## monoclinic Tb3Si2O6Cl5 in C2/m
r²SCAN shifted to the HSE06 gap results
refractive index at long wavelengths: 1.73
electronic permittivity: 3.00
refractive index at 589 nm: 1.75
birefringence at long wavelengths: 0.047
birefringence at 589 nm: 0.053
Abbe number: 47

## triclinic C13H12BrCl2NO5 in P-1
r²SCAN+rVV10 shifted to the HSE06 gap results
refractive index at long wavelengths: 1.77
electronic permittivity: 3.13
refractive index at 589 nm: 1.82
birefringence at long wavelengths: 0.314
birefringence at 589 nm: 0.368
Abbe number: 18

## orthorhombic Ag2GeO3 in P2_12_12_1
r²SCAN shifted to the HSE06 gap results
refractive index at long wavelengths: 2.19
electronic permittivity: 4.80
refractive index at 589 nm: 2.27
birefringence at long wavelengths: 0.077
birefringence at 589 nm: 0.033
onset of direct absorption at 1 per μm: 1.34 eV

## triclinic BaAgHgF6 in P1
r²SCAN shifted to the HSE06 gap results
refractive index at long wavelengths: 1.61
electronic permittivity: 2.58
refractive index at 589 nm: 1.63
birefringence at long wavelengths: 0.135
birefringence at 589 nm: 0.155
Abbe number: 30

## orthorhombic YMgInSe3 in Cmcm
r²SCAN+rVV10 shifted to the HSE06 gap results
refractive index at long wavelengths: 2.67
electronic permittivity: 7.15
refractive index at 589 nm: 2.96
birefringence at long wavelengths: 0.062
birefringence at 589 nm: 0.122
onset of direct absorption at 1 per μm: 2.74 eV

## monoclinic PbBe2(PO4)2 in P2_1/c
r²SCAN shifted to the HSE06 gap results
refractive index at long wavelengths: 1.72
electronic permittivity: 2.96
refractive index at 589 nm: 1.74
birefringence at long wavelengths: 0.016
birefringence at 589 nm: 0.016
Abbe number: 52

## monoclinic KHoSiS4 in P2_1
r²SCAN shifted to the HSE06 gap results
refractive index at long wavelengths: 2.13
electronic permittivity: 4.52
refractive index at 589 nm: 2.20
birefringence at long wavelengths: 0.085
birefringence at 589 nm: 0.101
Abbe number: 21

## orthorhombic NaGd2CuS4 in Cmcm
r²SCAN shifted to the HSE06 gap results
refractive index at long wavelengths: 2.43
electronic permittivity: 5.91
refractive index at 589 nm: 2.62
birefringence at long wavelengths: 0.127
birefringence at 589 nm: 0.156
onset of direct absorption at 1 per μm: 2.30 eV

## monoclinic Ag2CdSiSe3S in Cm
r²SCAN+rVV10 shifted to the HSE06 gap results
refractive index at long wavelengths: 2.55
electronic permittivity: 6.52
refractive index at 589 nm: 2.79
birefringence at long wavelengths: 0.076
birefringence at 589 nm: 0.196
onset of direct absorption at 1 per μm: 1.72 eV

## CsCeS2Cl in P21/m
r²SCAN+rVV10 shifted to the HSE06 gap results
refractive index at long wavelengths: 2.14
electronic permittivity: 4.59
refractive index at 589 nm: 2.37
birefringence at long wavelengths: 0.342
birefringence at 589 nm: 0.534
onset of direct absorption at 1 per μm: 2.59 eV

## Ag2ZnSiO4 in Pc
r²SCAN shifted to the HSE06 gap results
refractive index at long wavelengths: 1.92
electronic permittivity: 3.68
refractive index at 589 nm: 1.99
birefringence at long wavelengths: 0.005
birefringence at 589 nm: 0.011
onset of direct absorption at 1 per μm: 2.61 eV

## monoclinic Bi14O20(SO4) in Cm
r²SCAN shifted to the HSE06 gap results
refractive index at long wavelengths: 2.23
electronic permittivity: 4.99
refractive index at 589 nm: 2.32
birefringence at long wavelengths: 0.016
birefringence at 589 nm: 0.018
Abbe number: 20